DFT results

Within DFT (PBEsol), LiGaF4 (space group P-43m) is found to have a mean atomic volume of 12.6 Å³/atom.
Cd2SeTe (space group P3m1) (+0.8% biaxial strain in the (0001) plane) was studied in PET-OMat-S (machine-learned potential) (remark: without LO-TO splitting), where its highest-frequency Γ mode without LO–TO splitting equals 162 cm⁻¹.